Simulation summary

Within DFT-r2SCAN, a (110)-oriented Ta₈Zn surface [I4/mmm] is found to have an adsorption energy of H by r2SCAN of -1.154 eV.
Within DFT-r2SCAN, the (111) surface of NdCu4Ag [F-43m] is found to have an adsorption energy of H by r2SCAN of -0.623 eV, an adsorption energy of CO by r2SCAN of -1.59 eV and an adsorption energy of H less that of CO by r2SCAN of 0.97 eV.
a (130)-oriented Ta₃GeN surface [Cmcm] was studied in DFT-r2SCAN, where its adsorption energy of H by r2SCAN equals -0.65 eV, its adsorption energy of N by r2SCAN equals -1.71 eV and its adsorption energy of H less that of N by r2SCAN equals 1.06 eV.
The (0001) surface of Pd3Tl2S2 [R-3m] was studied in DFT-r2SCAN, where its adsorption energy of H by r2SCAN equals 0.11 eV, its adsorption energy of S by r2SCAN equals -0.177 eV and its adsorption energy of H less that of S by r2SCAN equals 0.29 eV.